DFT results

Calculations on the reaction Si-O + HBr → Si-Br + H-O of one molecule with one Si-O bond in SiO2 in the amorphous state (one bond selected for low E_TS, r = 1.64 Å, CN(attacked Si) = 4 O, CN(leaving O) = 2 Si, θ(Si–O–Si) = 128°) with rev-vdW-DF2 on r²SCAN+rVV10 geometries (remark: barely checked against measurements; a learned potential made the glass; probably about 0.2 eV too low, to judge by coupled cluster on molecules) yield a transition-state energy relative to the gas-phase molecule and pristine glass of 0.59 eV and an activation barrier ΔE‡ referenced to the molecule's most stable precursor state at the bond of 0.84 eV.